First-principles data

a-InGaZnO (In:Ga:Zn = 2:3:1), O atom (neighbours Ga at 1.83 Å (which has 3 O), Ga at 1.88 Å (4 O), In at 2.47 Å (6 O); 3.23 Å from the defect) at an O vacancy (charge +1; the missing O was bonded to 1 In and 2 Ga; nearest metals Ga at 1.8 Å, In at 2.0 Å, Ga at 2.2 Å, Zn at 3.0 Å and In at 3.2 Å) by HSE06 on r2SCAN geometries (remark: a learned potential made the glass; this form is never the stable one in HSE06) -> l = 0 component of the spin population in the atom's PAW augmentation sphere 0.005 electrons, atomic p spin population (PAW sphere) 0.048 electrons